Simulation summary

crystal & symmetry & system & theory & result \\
\hline
rhombohedral Fe$_{3}$MnSi$_{4}$ & R3, #146 & - & PET-OMat-S (machine-learned potential) & enthalpy of formation -0.50 eV per atom \\
SnGe2SeTe2 & P-3m1 & +3% biaxial strain in the (11-20) plane & r²SCAN & V/N 28.0 Å³/atom \\
tetragonal Sr$_{2}$NiO$_{3}$Br & P4/nmm, #129 & on the lattice of Sr2NiO3Cl & GGA-PBEsol & transverse elastic wave velocity in the polycrystal 2.920 km s⁻¹; elastic-constant Debye temperature T$_{D}$ 393.6 K \\
trigonal Ge$_{3}$Si$_{2}$C & P3m1, #156 & - & GGA-PBEsol & DOS within ~0.4 eV of E$_{F}$ 0.158 states/eV per atom \\